Simulation summary

Task: estimate the r2SCAN meta-GGA result for the MoB₂P₄ (0001) surface [P6₃mc] (remark: may be polar).
Answer: surface energy 1.95 J/m2

Task: estimate the RPBE result for the Tc₂ZrSb (110) surface [Fm-3m].
Answer: RPBE E_ads(N₂, molecular) -1.45 eV

Q: What does G0W0 from r²SCAN give for β-pentalithium aluminate?
A: The G0W0-corrected r2SCAN minimum direct band gap is 8.42 eV and the offset of the smallest direct gap above the band gap in G0W0 starting from r2SCAN is 0.05 eV.

Task: estimate the r2SCAN meta-GGA result for GaAu₂Mg [P6₃/mmc].
Answer: formation energy from the elements -0.44 eV/atom

Q: What does r²SCAN+rVV10 give for the L10 GaTi (101) surface?
A: The workfunction is 4.43 eV.

Task: estimate the r2SCAN meta-GGA result for SnSc₃N [Pm-3m].
Answer: formation energy from the elements -1.29 eV/atom

Q: What does drift-diffusion with the PBEsol barrier (HSE06 oxide band edges) give for TiN/HfO₂ (1.9 nm)/SiO₂ (0.7 nm) with 3 N in the oxygen plane and 4 Mo in the contact plane?
A: The gate-source threshold voltage is 0.277 V and the number of channel carriers per unit area is 6.28 10¹²/cm².

Q: What does HSE06 hybrid DFT give for Sr2RuH6 [Fm-3m]?
A: The calculated band-gap energy is 3.64 eV.

Task: estimate the r²SCAN+rVV10 result for Mg₃I₅Cl [P31m].
Answer: net spin moment 0.00 μB/atom

Task: estimate the r²SCAN+rVV10 result for ZrAu₂K₂Te₄ [C2].
Answer: volume per atom 33.8 Å³/atom

Task: estimate the r²SCAN+rVV10 result for TiH₂P₂O₆ [P-3m1].
Answer: formation energy from the elements -2.18 eV/atom

Q: What does HSE06 hybrid DFT give for ZnLiSbS₄ [I-4]?
A: The calculated band-gap energy is 2.93 eV.

Q: What does r²SCAN+rVV10 give for SrRbCl₃ [Pm-3m]?
A: The volume per atom is 35.2 Å³/atom.

Task: estimate the PBEsol result for BN: monolayer hexagonal BN with 1 B, 1 F and 1 O added, and 2 N removed, structure 451ef9.
Answer: E − E_start -0.36 eV

Q: What does r2SCAN meta-GGA give for GaNiZr [P-62m]?
A: The formation energy from the elements is -0.69 eV/atom.

Task: estimate the r2SCAN meta-GGA result for Mg(ClO₄)₂ (anhydrous magnesium perchlorate) [P2₁/c].
Answer: net spin moment 0.00 μB/atom